Simulation summary

Q: What does GGA-PBEsol give for Cs3AgO (space group P63/mmc) (-2% biaxial strain in the (10-10) plane)?
A: The lattice constant c is 6.932 Å, the density is 4.649 g/cm³, the mean distance to the nearest neighbour is 2.996 Å, the shortest distance from Cs to its first shell of neighbours is 2.769 Å, the longest distance from Cs to its first shell of neighbours is 2.781 Å and the strain normal to the (10-10) plane is 0.833 %.

As measured, unstrained LiNbO3 (R3c) has a density of 4.64 g/cm³ (298 K). As measured, unstrained LiNbO3 (hexagonal, R3c) has a = 5.15, c = 13.86 Å (single crystal).
Task: estimate the GGA-PBEsol result for ferroelectric LiNbO3 (under biaxial strain of +0.8% in the (10-10) plane).
Answer: lattice constant c 13.93 Å, density 4.623 g/cm³, mean distance to the nearest neighbour 1.917 Å, shortest distance from O to its first shell of neighbours 1.878 Å, longest distance from O to its first shell of neighbours 2.262 Å and strain normal to the (10-10) plane -0.518 %

Q: What does GGA-PBEsol give for NiCuAl2 (space group P4/mmm) (under biaxial strain of +1% in the (100) plane)?
A: The lattice constant c is 5.946 Å, the density is 5.920 g/cm³, the mean distance to the nearest neighbour is 2.504 Å, the shortest distance from Cu to its first shell of neighbours is 2.565 Å, the longest distance from Cu to its first shell of neighbours is 2.973 Å and the strain normal to the (100) plane is -1.092 %.

Task: estimate the GGA-PBE result for CaMgF4 (space group P4/mmm) (under biaxial strain of -2% in the (100) plane).
Answer: lattice constant c 5.211 Å, density 3.263 g/cm³, mean distance to the nearest neighbour 2.223 Å, shortest distance from Mg to its first shell of neighbours 2.188 Å, longest distance from Mg to its first shell of neighbours 2.242 Å and strain normal to the (100) plane 1.982 %